DFT results

rev-vdW-DF2 predicts that ordered NbMo0.5W0.5Se4 (space group Pm) (+2% biaxial strain parallel to (001), zero out-of-plane strain) has an average DOS within approximately ±0.4 eV of the Fermi level of 0.428 states/eV per atom, a strain-induced change in total energy of 9.679 meV/atom and a direction-averaged in-plane stress σip (positive for tension) of 3.823 GPa.
r2SCAN+SOC gives rhombohedral LaNiO3 (ε_[1-100] = +1.2%, uniaxial) a strain-induced change in total energy of 0.416 meV/atom and a uniaxial stress (tension positive) of 1.670 GPa.
DFT-r2SCAN predicts that NiOsZr6 (space group I4/mmm) has an atomic volume of 20.0 Å³ per atom.
rSCAN predicts that HgMg4PbSe4Te2 (space group Cm) (-3% biaxial strain parallel to (010)) has a hole effective mass mh* harmonically averaged over directions of 1.249 m_0.